AuNiAs4 (#14) by DFT (r2SCAN) => field gradient Vzz (Ni) -1.86 ×10²¹ V/m², field gradient's asymmetry (Ni) 0.21, quadrupole coupling size (Ni) 7.29 MHz, highest NQR line (Ni) 3.67 MHz
ReRb2F6 (#164) by DFT (r2SCAN) => volume 16 Å³ per atom
Rb3TcF8 (P63mc) by r2SCAN shifted to the HSE06 gap => refractive index at long wavelengths 1.55, electronic permittivity 2.39, refractive index at 589 nm 1.56, birefringence at long wavelengths 0.004, birefringence at 589 nm 0.005, Abbe number 50
InZr4C2Se (#187) by DFT (r2SCAN) => electrons per atom (filled shells, Zr 4d) 2.9, band centre from the Fermi level (filled shells, Zr 4d) -2.85 eV, electrons per atom (filled shells, In 5s) 1.2, band centre from the Fermi level (filled shells, In 5s) -5.18 eV, electrons per atom (filled shells, In 5p) 2.2, band centre from the Fermi level (filled shells, In 5p) -2.11 eV
Sn2AlHf5 (#140) by DFT (r2SCAN) => plasma frequency 2.33 eV, rms Fermi velocity 2.26 ×10⁵ m/s, resistivity times mean free path 23.3 ×10⁻¹⁶ Ω m², lowest plasma frequency 1.86 eV, highest plasma frequency 3.06 eV, resistivity times mean free path along best axis 14.8 ×10⁻¹⁶ Ω m²
In3Tl2RbBr6 (#12) by r2SCAN+rVV10 shifted to the HSE06 gap => calculated onset above band gap 0.03 eV, onset of direct absorption at 10 per μm 3.23 eV, direct absorption at 589 nm 0.00 per μm, efficiency of an ideal solar cell 0.5 μm thick by direct absorption 11.0 %
C8H14N6S2Zn (#2) by r2SCAN+rVV10 => volume 10 Å³ per atom
BiInSr2N (#123) by r2SCAN+rVV10 => interband ε2 (0.5 eV) 2.9, interband ε2 (0.75 eV) 2.9, interband ε2 (1 eV) 5.8, interband ε2 (1.25 eV) 9.8, interband ε2 (1.5 eV) 17, interband ε2 (2 eV) 21